| Compound | Space group | System | Functional | Result |
|---|---|---|---|---|
| VSiO(PO<sub>4</sub>)<sub>2</sub> | No. 130 | - | r2SCAN+U | elastic constant (C11) 118 GPa; elastic constant (C12) 5.0 GPa; elastic constant (C13) 2.7 GPa; elastic constant (C33) 73.4 GPa; elastic constant (C44) 37.6 GPa; elastic constant (C66) 74.8 GPa |
| K<sub>2</sub>P<sub>3</sub> | No. 69 | - | r2SCAN+rVV10 | electron mass (along c) 0.31 m_e; electron mass (along a) 1.2 m_e; electron mass (along b) 1.4 m_e |
| BaMg<sub>2</sub>PtAl | No. 123 | - | r2SCAN | reflectance (450 nm) 49 %; reflectance (550 nm) 49 %; reflectance (633 nm) 47 %; reflectance (650 nm) 47 % |
| strontium orthogermanate | No. 11 | - | r2SCAN | electron density of states mass 0.44 m_e; effective density of conduction states at 300 K 7.2e+18 per cm³; distance to the next conduction band 2.00 eV; hole mass 3.0 m_e; hole density of states mass 6.2 m_e; effective density of valence states at 300 K 3.9e+20 per cm³ |
| Ta2WO6 | P42/mnm | - | r2SCAN+U | energy of formation -2.67 eV/atom |
| CsPdF<sub>3</sub> | No. 221 | - | r2SCAN | mean electron mass 1.80 m_e |
| HfPN3 | C2/c | - | r2SCAN | mean electron mass 0.91 m_e |
| Pd<sub>8</sub>Au<sub>3</sub> | No. 12 | - | r2SCAN | nearest neighbours (Pd–Au) 2.80 Å; nearest neighbours (Pd–Pd) 2.80 Å |
| C<sub>11</sub>H<sub>11</sub>NOS<sub>2</sub> | No. 2 | - | r2SCAN+rVV10 | nearest neighbours (H–N) 1.03 Å; nearest neighbours (C–H) 1.08 Å; nearest neighbours (C–N) 1.34 Å; nearest neighbours (C–O) 1.36 Å; nearest neighbours (C–C) 1.37 Å; nearest neighbours (C–S) 1.68 Å |
| LaTi<sub>4</sub>Se<sub>8</sub> | No. 166 | - | r2SCAN | electrons per atom (filled shells, La 5d) 1.8; electrons per atom (filled shells, La 4f) 0.2; band centre from the Fermi level (filled shells, La 4f) -2.52 eV; electrons per atom (filled shells, Ti 3d) 2.7; band centre from the Fermi level (filled shells, Ti 3d) -2.82 eV; electrons per atom (filled shells, Se 4p) 4.6 |
| Cu<sub>6</sub>OF<sub>11</sub> | No. 1 | - | r2SCAN | electron density of states mass 6.0 m_e; effective density of conduction states at 300 K 3.7e+20 per cm³; distance to the next conduction band of its spin 0.04 eV; distance to the conduction bottom of the other spin 0.71 eV; hole mass 6.6 m_e; hole density of states mass 5.5 m_e |
| Th<sub>6</sub>TcIn<sub>2</sub> | No. 189 | - | r2SCAN | quadrupole coupling size (In) 245 MHz; highest NQR line (In) 40.9 MHz |
| Am1 O5 Si1 V1 | No. 2 | - | r2SCAN+U | mean Bader charge (Am) 2.09 e; mean Bader charge (V) 2.02 e; mean Bader charge (Si) 3.31 e; mean Bader charge (O) -1.48 e |
| C16H17ClO2Sn | Cc | - | r2SCAN+rVV10 shifted to the HSE06 gap | refractive index at long wavelengths 1.72; electronic permittivity 2.98; refractive index at 589 nm 1.76; birefringence at long wavelengths 0.047; birefringence at 589 nm 0.053; Abbe number 29 |
| La<sub>6</sub>RuRh<sub>2</sub>Ir | No. 146 | - | r2SCAN | states at the Fermi level per eV per atom of its element (La 5d) 0.48; states at the Fermi level per eV per atom of its element (La 4f) 0.050; states at the Fermi level per eV per atom of its element (Ru 4d) 0.20; states at the Fermi level per eV per atom of its element (Rh 4d) 0.13; states at the Fermi level per eV per atom of its element (Ir 5d) 0.13 |
| Sr<sub>2</sub>CdZrS<sub>5</sub> | No. 36 | - | r2SCAN | volume 24.1 Å³/atom |
| BaTb2Te4 | Pnma | - | r2SCAN+rVV10 | elastic constant (C11) 70.6 GPa; elastic constant (C12) 26.0 GPa; elastic constant (C13) 28.5 GPa; elastic constant (C22) 76.0 GPa; elastic constant (C23) 33.2 GPa; elastic constant (C33) 77.4 GPa |
| Ti<sub>2</sub>WSi<sub>2</sub> | No. 127 | - | r2SCAN | bulk modulus 192 GPa |
| La2Cu4AuGe3 | P-4m2 | - | r2SCAN | colour CIELAB (L*) 75; colour CIELAB (a*) 1; colour CIELAB (b*) 1; colour CIELAB (C*) 2 |
| NiPdV<sub>2</sub>O<sub>8</sub> | No. 164 | - | r2SCAN+U | mean spins with what they induce (Ni) 2 μB |
| Sc2CBr2 | R-3m | - | r2SCAN+rVV10 | mean Bader basin volume (Sc) 9.9 Å³; mean Bader basin volume (C) 18.9 Å³; mean Bader basin volume (Br) 30.3 Å³ |
| Ca2Cu5Si3 | Ibam | - | r2SCAN | electrons per atom (filled shells, Cu 3d) 9.7; band centre from the Fermi level (filled shells, Cu 3d) -3.45 eV; electrons per atom (filled shells, Si 3p) 3.6; band centre from the Fermi level (filled shells, Si 3p) -3.04 eV |
| Ni<sub>2</sub>Cu<sub>3</sub>In | No. 191 | - | r2SCAN | mean Bader charge (Ni) -0.20 e; mean Bader charge (Cu) -0.08 e; mean Bader charge (In) 0.64 e |
| Ti<sub>6</sub>Zn<sub>5</sub>Sn | No. 65 | 119Sn Mössbauer parameters | r2SCAN | isomer shift against CaSnO3 or SnO2 (Sn) 1.60 mm/s; quadrupole splitting (Sn) 1.10 mm/s; field gradient Vzz (Sn) -13.3 ×10²¹ V/m²; field gradient's asymmetry (Sn) 0.04 |
| Nb<sub>12</sub>Zn<sub>3</sub>Al | No. 47 | - | r2SCAN | interband ε2 (3 eV) 19; interband ε2 (5 eV) 10 |
| C<sub>8</sub>H<sub>6</sub>Cd<sub>2</sub>I<sub>4</sub>N<sub>4</sub> | No. 14 | - | r2SCAN+rVV10 shifted to the HSE06 gap | refractive index at 589 nm (at 37° from a) 2.10; refractive index at 589 nm (along b) 2.20; refractive index at 589 nm (at 11° from c) 2.26 |
| La3ScSb2 | Immm | - | r2SCAN+rVV10 | shear modulus 27.4 GPa; Young's modulus 70.7 GPa; Poisson ratio 0.29; density 6.33 g/cm³; hydrostatic bulk modulus 53.8 GPa; universal anisotropy index 0.65 |
| Ba<sub>3</sub>Ta<sub>2</sub>S<sub>8</sub> | No. 10 | - | HSE06 | computed band gap 1.37 eV |
| LiClO<sub>4</sub>·H<sub>2</sub>O | No. 15 | - | r2SCAN | electrons per atom (filled shells, H 1s) 0.4; band centre from the valence band top (filled shells, H 1s) -6.32 eV; electrons per atom (filled shells, Cl 3p) 1.4; band centre from the valence band top (filled shells, Cl 3p) -7.24 eV; electrons per atom (filled shells, O 2p) 4.8; band centre from the valence band top (filled shells, O 2p) -2.80 eV |
| Ba<sub>3</sub>Au<sub>2</sub>Ga<sub>2</sub> | No. 71 | - | r2SCAN | colour CIELAB (L*) 78; colour CIELAB (a*) 1; colour CIELAB (b*) 7; colour CIELAB (C*) 7 |
| LaNbMnGe<sub>2</sub> | No. 119 | - | r2SCAN | energy of formation -0.59 eV/atom |
| La<sub>12</sub>MgGe<sub>5</sub> | No. 71 | - | r2SCAN | field gradient Vzz (Mg) -0.08 ×10²¹ V/m²; field gradient's asymmetry (Mg) 0.53; quadrupole coupling size (Mg) 0.393 MHz; highest NQR line (Mg) 0.112 MHz |